Crystal	Case	Method	Remark	⁶⁹Ga isotropic HFC constant [MHz]	⁶⁹Ga hyperfine tensor eigenvalue closest to zero [MHz]	⁶⁹Ga hyperfine principal value (intermediate in magnitude) [MHz]	Principal ⁶⁹Ga HFCC (largest in magnitude) [MHz]
amorphous In-Ga oxide (In:Ga = 1:5)	Ga atom (neighbours O at 1.89, 1.91, 1.93, 1.93 and 2.01 Å; nearest metal Ga at 2.87 Å; 3.29 Å from the defect) at an O vacancy holding one H (charge 0; as H on metal; the missing O was bonded to 3 Ga; nearest metals Ga at 1.8 Å, Ga at 1.9 Å, Ga at 2.2 Å, Ga at 3.3 Å and In at 3.9 Å)	r2SCAN	not checked against measurements; a learned potential made the glass; the structure isn't a minimum in HSE06; this method's Ga and In couplings were 30 to 70% too small in two measured radicals; the isotropic part lacks core polarization; this form is never the stable one in HSE06	136	131	132	145
amorphous gallium-zinc oxide (5:1 Ga:Zn)	Ga atom (neighbours O at 1.87, 1.88, 1.89 and 1.89 Å; nearest metal Ga at 2.92 Å; 1.98 Å from the defect) at an O vacancy (charge +1; the missing O was bonded to 2 Ga and 1 Zn; nearest metals Ga at 1.9 Å, Ga at 2.0 Å, Zn at 2.5 Å, Ga at 3.0 Å and Ga at 3.2 Å)	HSE06 on r²SCAN geometries	not checked against measurements; a learned potential made the glass; this method's Ga and In couplings were 30 to 70% too small in two measured radicals; the isotropic part lacks core polarization; this form is never the stable one in HSE06	381	359	361	424
amorphous form of Ga2O3	Ga atom (neighbours O at 1.83, 1.85 and 1.94 Å; nearest metal Ga at 3.06 Å; 1.91 Å from the defect) with the most spin in its sphere at an O vacancy (charge +1; the missing O was bonded to 3 Ga; nearest metals Ga at 1.9 Å, Ga at 2.2 Å, Ga at 2.6 Å, Ga at 2.7 Å and Ga at 2.9 Å)	LAK on r²SCAN geometries	not checked against measurements; a learned potential made the glass; the isotropic part lacks core polarization; this form is never the stable one in HSE06	3082	3007	3009	3231
amorphous form of InGaZnO4	Ga atom (neighbours O at 1.79, 1.82 and 1.88 Å; nearest metal Zn at 3.10 Å; 1.86 Å from the defect) with the most spin in its sphere at an O vacancy (charge +1; the missing O was bonded to 1 In, 1 Ga and 2 Zn; nearest metals Ga at 1.9 Å, Zn at 2.0 Å, In at 2.5 Å, Zn at 2.6 Å and Zn at 3.3 Å)	HSE06 on r²SCAN geometries	not checked against measurements; a learned potential made the glass; it may ionize in a larger cell; this method's Ga and In couplings were 30 to 70% too small in two measured radicals; the isotropic part lacks core polarization; this form is never the stable one in HSE06	1164	1110	1113	1268
amorphous gallium-zinc oxide (1:1 Ga:Zn)	Ga atom (neighbours O at 1.83, 1.83, 1.85 and 1.87 Å; nearest metal Ga at 2.77 Å; 4.59 Å from the defect) at an O vacancy (charge +1; the missing O was bonded to 2 Ga and 1 Zn; nearest metals Ga at 1.8 Å, Zn at 2.0 Å, Ga at 2.7 Å, Ga at 3.5 Å and Ga at 3.6 Å)	r2SCAN	not checked against measurements; a learned potential made the glass; this method's Ga and In couplings were 30 to 70% too small in two measured radicals; the isotropic part lacks core polarization; this form is never the stable one in HSE06	19.9	18.6	19.1	22.0
amorphous oxide with a metal composition of In:Ga:Zn = 1:3:2	Ga atom (neighbours O at 1.83, 1.90 and 1.90 Å; nearest metal Ga at 2.99 Å; 1.69 Å from the defect) with the most spin in its sphere at an O vacancy (charge +1; the missing O was bonded to 3 Ga; nearest metals Ga at 1.7 Å, Ga at 1.7 Å, Zn at 3.1 Å, Ga at 3.3 Å and Zn at 3.3 Å)	r2SCAN	not checked against measurements; a learned potential made the glass; this method's Ga and In couplings were 30 to 70% too small in two measured radicals; the isotropic part lacks core polarization; this form is never the stable one in HSE06	1953	1885	1887	2089
amorphous gallium-zinc oxide (2:1 Ga:Zn)	Ga atom (neighbours O at 1.82, 1.83 and 1.87 Å; H at 1.71 Å; nearest metal Ga at 2.82 Å; 1.68 Å from the defect) at an O vacancy holding one H (charge 0; as H on metal; the missing O was bonded to 3 Ga; nearest metals Ga at 1.7 Å, Ga at 1.9 Å, Ga at 2.2 Å, Zn at 3.1 Å and Ga at 3.1 Å)	LAK on r²SCAN geometries	not checked against measurements; a learned potential made the glass; the isotropic part lacks core polarization; this form is never the stable one in HSE06	31.0	11.0	15.0	67.0
amorphous In-Ga-Zn oxide (In:Ga:Zn = 1:2:1)	Ga atom (neighbours O at 1.94, 1.94, 2.00 and 2.09 Å; nearest metal Zn at 2.90 Å; 1.97 Å from the defect) with the most spin in its sphere at an O vacancy holding two H (charge +1; as H2; the missing O was bonded to 1 In, 1 Ga and 1 Zn; nearest metals Ga at 2.0 Å, Zn at 2.0 Å, In at 2.9 Å, Ga at 3.1 Å and Ga at 3.2 Å)	HSE06 on r²SCAN geometries	not checked against measurements; a learned potential made the glass; this method's Ga and In couplings were 30 to 70% too small in two measured radicals; the isotropic part lacks core polarization; this form is never the stable one in HSE06	2105	2033	2034	2247